Relaxed structures from a DFT study of Pt on Se's site in free-standing monolayer InSe

They can include metastable forms and reference structures, such as a clean host or a free molecule. Learned potentials proposed many of the starting structures, and made any amorphous part.

A slab (In128PtSe127, charge -1, net moment 1 μB), relaxed in r2SCAN+rVV10:
256
Lattice="32.0571 0 0 -16.0285 27.7622 0 0 0 21" pbc="T T F"
Se 0.046 2.34 7.828
Se 4.013 2.323 7.786
Se 8.024 2.315 7.772
Se 12.029 2.311 7.76
Se 16.034 2.311 7.76
Se 20.039 2.31 7.768
Se 24.049 2.308 7.79
Se 28.055 2.295 7.801
Se -1.989 5.774 7.796
Se 2.014 5.785 7.787
Se 6.02 5.789 7.765
Se 10.029 5.788 7.756
Se 14.037 5.786 7.758
Se 18.045 5.785 7.765
Se 22.053 5.782 7.78
Se 26.064 5.772 7.802
Se -4 9.233 7.807
Se 0.004 9.237 7.803
Se 24.055 9.248 7.794
Se 4.013 9.262 7.772
Se 8.023 9.262 7.756
Se 12.034 9.261 7.756
Se 16.043 9.26 7.764
Se 20.05 9.257 7.777
Se -6.008 12.713 7.8
Se -2.007 12.711 7.792
Se 1.999 12.715 7.784
Se 6.012 12.733 7.761
Se 10.026 12.733 7.758
Se 14.037 12.734 7.764
Se 18.045 12.731 7.776
Se 22.048 12.725 7.79
Se -8.017 16.193 7.797
Se -4.014 16.186 7.791
Se -0.009 16.185 7.782
Se 4 16.19 7.77
Se 8.014 16.2 7.76
Se 12.029 16.205 7.765
Se 16.038 16.205 7.777
Se 20.04 16.202 7.79
Se -10.026 19.673 7.797
Se -6.021 19.663 7.791
Se -2.015 19.658 7.782
Se 1.993 19.659 7.773
Se 6.003 19.663 7.768
Se 10.016 19.67 7.768
Se 14.03 19.677 7.78
Se 18.033 19.679 7.793
Se -8.027 23.139 7.791
Se -4.02 23.131 7.781
Se -0.011 23.129 7.773
Se 3.999 23.13 7.771
Se 8.008 23.134 7.777
Se 12.02 23.143 7.79
Se -12.036 23.152 7.805
Se 16.027 23.156 7.801
Se -14.026 26.623 7.795
Se -10.031 26.617 7.802
Se -6.021 26.606 7.783
Se -2.011 26.601 7.77
Se 1.998 26.6 7.768
Se 6.007 26.601 7.777
Se 10.019 26.606 7.806
Se 14.012 26.619 7.8
In 12.014 0.002 9.045
In 16.023 -0.001 9.039
In 10.024 3.474 9.036
In 14.029 3.471 9.032
In 18.037 3.468 9.037
In 8.019 6.943 9.032
In 12.029 6.944 9.029
In 16.039 6.943 9.034
In 20.049 6.938 9.047
In 6.017 10.414 9.036
In 10.025 10.415 9.029
In 14.035 10.416 9.034
In 18.044 10.414 9.046
In 4.005 13.874 9.046
In 8.017 13.885 9.032
In 12.028 13.889 9.034
In 16.037 13.89 9.046
In 1.997 17.344 9.049
In 6.007 17.347 9.039
In 10.018 17.356 9.037
In 14.03 17.364 9.047
In -0.009 20.817 9.05
In 4 20.817 9.044
In 8.01 20.82 9.045
In -2.014 24.29 9.048
In 1.995 24.288 9.044
In 6.005 24.289 9.049
In 4.004 27.759 9.045
In -0.006 0.022 9.105
In 3.99 0.028 9.088
In 8.003 0.011 9.064
In 28.055 0.003 9.111
In -1.987 3.455 9.106
In 6.01 3.474 9.051
In 22.045 3.465 9.052
In 26.066 3.453 9.079
In -3.977 6.911 9.09
In 0.015 6.912 9.089
In 4.01 6.938 9.051
In 24.063 6.927 9.065
In -5.995 10.394 9.078
In -1.995 10.392 9.075
In 2.008 10.395 9.065
In 22.054 10.406 9.062
In -8.007 13.877 9.071
In -4.003 13.871 9.07
In -0.003 13.869 9.061
In 20.045 13.886 9.06
In -2.009 17.344 9.06
In -10.017 17.361 9.07
In -6.012 17.35 9.068
In 18.035 17.366 9.061
In -12.028 20.844 9.076
In -8.022 20.83 9.068
In -4.016 20.821 9.06
In 12.02 20.83 9.052
In 16.027 20.846 9.065
In -14.036 24.333 9.089
In -10.03 24.308 9.074
In -6.023 24.295 9.06
In 10.013 24.292 9.065
In 14.02 24.318 9.078
In 8.012 27.758 9.065
In 2.047 3.495 9.166
In 7.998 0.016 11.85
In 12.013 0.004 11.831
In 16.019 -0.001 11.824
In 6.044 3.476 11.834
In 10.041 3.476 11.82
In 14.033 3.473 11.817
In 18.029 3.469 11.821
In 22.026 3.462 11.836
In 8.03 6.95 11.815
In 12.033 6.947 11.813
In 16.037 6.943 11.819
In 20.045 6.939 11.832
In 24.061 6.926 11.849
In 4.029 6.966 11.835
In 6.027 10.428 11.82
In 10.03 10.418 11.813
In 14.034 10.416 11.818
In 18.042 10.413 11.83
In 22.052 10.406 11.846
In -0.002 13.867 11.846
In 4.006 13.872 11.831
In 8.021 13.886 11.817
In 12.028 13.887 11.819
In 16.036 13.888 11.83
In 20.043 13.885 11.845
In -2.008 17.344 11.845
In 1.997 17.343 11.833
In 6.005 17.343 11.824
In 10.016 17.35 11.821
In 14.028 17.36 11.831
In 18.034 17.365 11.846
In -4.016 20.821 11.845
In -0.009 20.816 11.835
In 3.996 20.814 11.829
In 8.003 20.811 11.83
In 12.008 20.814 11.835
In 16.025 20.845 11.848
In -6.024 24.297 11.845
In -2.015 24.291 11.833
In 1.991 24.287 11.828
In 5.995 24.283 11.834
In 9.998 24.276 11.85
In 3.993 27.758 11.83
In 7.99 27.753 11.85
In 3.963 0.046 11.878
In 31.881 0.187 11.885
In 30.128 3.224 11.887
In 26.034 3.442 11.864
In -3.95 6.86 11.876
In 0.018 6.879 11.878
In -5.987 10.379 11.863
In -1.994 10.385 11.859
In 2.009 10.389 11.851
In -8.005 13.874 11.856
In -4.002 13.868 11.855
In -10.02 17.363 11.855
In -6.012 17.351 11.853
In -8.022 20.833 11.853
In -12.037 20.858 11.861
In -10.036 24.313 11.857
In 13.995 24.296 11.863
In -14.066 24.382 11.875
In 11.993 27.746 11.904
In 1.986 3.46 11.981
Se 8.066 2.329 13.116
Se 12.043 2.319 13.102
Se 16.028 2.313 13.097
Se 20.015 2.308 13.107
Se 23.999 2.301 13.126
Se -1.963 5.662 13.115
Se 6.045 5.804 13.098
Se 10.04 5.795 13.091
Se 14.035 5.788 13.092
Se 18.033 5.783 13.098
Se 22.037 5.779 13.111
Se 26.046 5.767 13.131
Se -3.989 9.21 13.128
Se 0.007 9.234 13.122
Se 24.045 9.244 13.127
Se 4.047 9.291 13.116
Se 8.035 9.268 13.091
Se 12.034 9.261 13.091
Se 16.034 9.256 13.097
Se 20.037 9.252 13.11
Se -6.005 12.708 13.127
Se -2.001 12.713 13.127
Se 2.007 12.72 13.113
Se 6.026 12.74 13.102
Se 10.027 12.731 13.092
Se 14.03 12.728 13.096
Se 18.034 12.725 13.109
Se 22.04 12.721 13.123
Se -8.017 16.193 13.126
Se -4.009 16.189 13.124
Se -0.003 16.189 13.115
Se 4.004 16.19 13.103
Se 8.014 16.195 13.097
Se 12.022 16.196 13.098
Se 16.028 16.197 13.11
Se 20.033 16.197 13.123
Se -10.029 19.679 13.125
Se -6.017 19.666 13.124
Se -2.01 19.661 13.116
Se 1.994 19.658 13.107
Se 5.997 19.653 13.102
Se 10.002 19.65 13.107
Se 14.02 19.665 13.111
Se 18.025 19.672 13.126
Se -8.023 23.143 13.126
Se -4.014 23.136 13.114
Se -0.011 23.131 13.107
Se 3.988 23.124 13.105
Se 7.985 23.114 13.114
Se 11.989 23.104 13.125
Se 16.014 23.144 13.13
Se -12.05 23.173 13.127
Se -10.032 26.621 13.122
Se -6.013 26.611 13.112
Se -2.01 26.605 13.103
Se 1.986 26.6 13.102
Se 5.977 26.591 13.114
Se 9.961 26.572 13.137
Se -14.11 26.701 13.114
Pt 0.058 2.346 13.244
Se 4.112 2.333 13.163
Se 27.969 2.282 13.181
Se 2.072 5.865 13.164
Se 13.958 26.551 13.18

A slab (In72PtSe71, charge -2), relaxed in rev-vdW-DF2:
144
Lattice="24.2958 0 0 -12.1479 21.0408 0 0 0 21" pbc="T T F"
Se -0.001 2.337 7.745
Se 4.057 2.33 7.818
Se 20.235 2.33 7.817
Se 6.076 5.846 7.846
Se 18.219 5.845 7.85
Se -2.027 5.856 7.823
Se 2.022 5.855 7.818
Se -0.002 9.357 7.848
Se 12.147 16.362 7.85
Se -10.114 19.864 7.823
Se -6.07 19.868 7.848
Se 6.07 19.869 7.848
Se 10.111 19.865 7.817
Se 8.101 2.337 7.856
Se 12.148 2.338 7.862
Se 16.195 2.338 7.858
Se 10.125 5.844 7.859
Se 14.171 5.844 7.862
Se -4.051 9.353 7.854
Se 4.05 9.354 7.856
Se 8.099 9.353 7.859
Se 12.148 9.351 7.866
Se 16.196 9.352 7.863
Se -6.076 12.857 7.863
Se -2.025 12.86 7.859
Se 2.024 12.861 7.858
Se 6.074 12.859 7.862
Se 10.122 12.857 7.862
Se 14.172 12.857 7.863
Se -8.098 16.362 7.855
Se -4.049 16.364 7.859
Se 0 16.365 7.862
Se 4.048 16.365 7.859
Se 8.098 16.363 7.858
Se -2.023 19.87 7.858
Se 2.023 19.871 7.859
In -0.004 0.013 9.059
In 4.05 0 9.131
In 20.246 -0.001 9.131
In -2.015 3.497 9.059
In 2.011 3.499 9.065
In 6.068 3.506 9.129
In 10.123 3.508 9.149
In 18.228 3.506 9.133
In -4.05 7.011 9.134
In 0 7.015 9.13
In 4.045 7.009 9.128
In 8.098 7.013 9.146
In 16.197 7.012 9.149
In -2.026 10.521 9.144
In 2.022 10.522 9.144
In 6.075 10.52 9.149
In 12.147 14.027 9.15
In -10.125 17.535 9.135
In -6.074 17.533 9.145
In 6.072 17.535 9.145
In 10.126 17.54 9.134
In -4.049 21.038 9.144
In 4.05 21.039 9.145
In 12.148 -0.001 9.15
In 14.172 3.507 9.151
In 12.147 7.013 9.154
In -6.074 10.519 9.151
In 10.122 10.52 9.154
In 14.172 10.52 9.155
In -8.099 14.028 9.151
In -4.05 14.027 9.151
In 0 14.027 9.15
In 4.048 14.027 9.15
In 8.099 14.027 9.151
In -2.025 17.534 9.15
In 2.025 17.534 9.151
In 4.039 0.007 11.946
In 20.254 0.004 11.946
In -0.002 0.083 11.872
In -1.953 3.464 11.872
In 1.955 3.467 11.877
In 6.043 3.506 11.942
In 18.251 3.509 11.947
In -4.037 6.99 11.947
In 0.001 7.002 11.946
In 4.033 6.987 11.942
In -10.138 17.557 11.947
In 10.139 17.558 11.948
In 8.09 0 11.957
In 12.147 0 11.963
In 16.202 0.001 11.957
In 10.114 3.507 11.962
In 14.179 3.508 11.963
In 8.092 7.01 11.96
In 12.147 7.011 11.967
In 16.202 7.01 11.963
In -6.071 10.512 11.963
In -2.022 10.514 11.957
In 2.021 10.513 11.956
In 6.07 10.513 11.962
In 10.121 10.521 11.967
In 14.173 10.521 11.968
In -8.104 14.033 11.964
In -4.05 14.027 11.964
In 0 14.024 11.963
In 4.049 14.027 11.963
In 8.103 14.032 11.963
In 12.147 14.033 11.963
In -6.078 17.54 11.958
In -2.027 17.535 11.964
In 2.027 17.535 11.964
In 6.077 17.538 11.957
Pt 0 2.337 13.197
Se 3.998 2.347 13.22
Se 8.072 2.343 13.238
Se 12.147 2.342 13.249
Se 16.221 2.343 13.239
Se 20.299 2.346 13.218
Se -2.007 5.795 13.216
Se 2.007 5.796 13.22
Se 6.06 5.837 13.24
Se 18.233 5.838 13.247
Se -4.042 9.329 13.241
Se 0 9.335 13.244
Se 4.04 9.326 13.238
Se -6.078 12.856 13.249
Se 6.077 12.855 13.25
Se -8.114 16.383 13.242
Se 8.115 16.383 13.24
Se 12.148 16.378 13.247
Se -10.158 19.912 13.216
Se -6.089 19.88 13.244
Se 6.086 19.879 13.243
Se 10.157 19.913 13.219
Se 10.117 5.843 13.253
Se 14.176 5.844 13.255
Se 8.094 9.347 13.253
Se 16.2 9.347 13.255
Se 12.147 9.351 13.255
Se 2.025 12.85 13.25
Se -2.026 12.851 13.25
Se 10.125 12.862 13.255
Se 14.17 12.862 13.255
Se -4.057 16.368 13.251
Se -0.001 16.365 13.252
Se 4.055 16.367 13.252
Se -2.032 19.876 13.251
Se 2.029 19.876 13.251
